First-principles data

We ran G0W0@ωB97X-D3(BJ)//ωB97X-D3(BJ) on gaseous BBr3(thf) (name: tribromo(tetrahydrofuran)boron) (remark: not checked against measurements) and found that its negative of the energy of occupied level 18 relative to vacuum, counted from the highest, degenerate levels grouped is 21.1 eV, its negative of the energy of occupied level 19 relative to vacuum, counted from the highest, degenerate levels grouped is 21.5 eV, its negative of the energy of occupied level 20 relative to vacuum, counted from the highest, degenerate levels grouped is 23.1 eV, its negative of the energy of occupied level 21 relative to vacuum, counted from the highest, degenerate levels grouped is 23.2 eV, its negative of the energy of occupied level 22 relative to vacuum, counted from the highest, degenerate levels grouped is 24.3 eV and its negative of the energy of occupied level 23 relative to vacuum, counted from the highest, degenerate levels grouped is 25.2 eV.